Within r2SCAN, Pb3Mg3(TeO6)(PO4)2 (space group P321) is found to have a strongest IR peak position of 1039 1/cm, an intensity of the strongest IR band of 2381 km/mol, a summed IR intensity ΣI_IR of 15179 km/mol and a highest LO frequency of the IR-active modes of 1102 1/cm. Conduction electrons in zinc(II) oxide (space group P6₃mc, no. 186) was studied in HSE06 + spin-orbit coupling, where its S (900 K, doping 1e+18 cm⁻³) equals -459 uV/K, its S (900 K, doping 1e+19 cm⁻³) equals -265 uV/K and its S (900 K, doping 1e+20 cm⁻³) equals -103 uV/K.